Calculated properties

m-ZrO2(-111) (bare, then O exchanged for 2 Br, 5.3/nm²), recoil ejection of ZrBr2 from the surface, outward normal recoil of the entire ZrBr2 group, E = 12.04 eV (2 Zr-O + 2 Zr-Br bonds to the substrate, Zr depth 1.93 Å from the topmost atom), 1.33 nm² lateral cell, 0 K, 1 trajectory, ejected fragment = kicked atoms + ligands carried along − any that split off / r2SCAN molecular dynamics (remark: may be off, as the trajectory didn't conserve energy well) / magnetic moment within the departing fragment's atomic spheres (at 167.42 fs) 0.00 μB / magnetic moment within the departing fragment's atomic spheres (at 202.58 fs) 0.00 μB / magnetic moment within the departing fragment's atomic spheres (at 245.78 fs) 0.00 μB / magnetic moment within the departing fragment's atomic spheres (at 292.1 fs) 0.00 μB
gas-phase ion-pair formation e⁻ + HfCpBr2 → HfBr2⁺ + Cp⁻ + e⁻ / CCSD(T)//ωB97X-D3(BJ) (remark: not checked against measurements) / thermochemical threshold energy at 0 K 10.39 eV